r²SCAN predicts that the (10-11) face of Pd3Rh2 (No. 166) (9.4 Å thin film) has an average nearest-neighbor distance of 2.642 Å, a film thickness measured between the outermost atomic centers of 8.845 Å and a smallest interatomic separation of 2.550 Å. DFT-LDA gives P substituting for S (site 1 of 3) in WMo3S3Te5 (Pm) (16.7% P) a computed max. energy gap near EF of 0.260 eV and a computed gap between the highest occupied and lowest unoccupied levels of 0.000 eV. r²SCAN predicts that InGa3AsSb3 (R3m) has a mean atomic volume of 28.9 Å³/atom. HSE gives the (11-20) face of scandium monosulfide (No. 194) (9.0 Å thin film) a density of electronic states g(E) within roughly 0.4 eV on either side of the Fermi level of 0.453 states/eV per atom. GGA-PBEsol gives Al2Mg5Ba (No. 71) a density of electronic states g(E) within roughly 0.4 eV on either side of the Fermi level of 0.437 states/eV per atom, a G_Hill of 24.26 GPa, a VRH Young's modulus of 59.73 GPa and a Poisson's ratio (Voigt–Reuss–Hill average) of 0.231. HISS+SOC predicts that the (010) surface of SrLaCuSe3 (P21/m) (8.2 Å film) has a computed smallest direct gap of 2.815 eV. MACE-MPA-0 (machine-learned potential) gives SnScO2 (No. 166) a bulk modulus K of 106 GPa. GGA-PBEsol gives a Pt atom occupying a Pd lattice site (Pt_Pd) (site 1 of 2) in PdCoFe2 (No. 123) (with 8.33% platinum) a lattice parameter along the a axis of 2.714 Å, a length of lattice vector c of 19.75 Å, an average bond length at the dopant site (12 nearest neighbors) of 2.667 Å and a volumetric strain based on volume per atom of 0.004 %. HSE predicts that the (001) surface of Sr2CrN3 (P-1) (12.1 Å film) has an average nearest-neighbor distance of 2.005 Å, a film thickness measured between the outermost atomic centers of 10.87 Å and a smallest interatomic separation of 1.644 Å. HISS gives the (110) surface of BaGeP2 (I-42d) (5.1 Å film) (remark: doubtful: it includes the strain energy of another functional's geometry) a surface formation energy of 0.48 J/m^2. HISS predicts that the (11-20) surface of HfAuZn4 (P6/mmm) (8.6 Å film) has a computed band gap of 0.00 eV. HSE predicts that the (100) surface of Hf5In2 (C2/m) (18.9 Å film) has a computed band gap of 0.00 eV.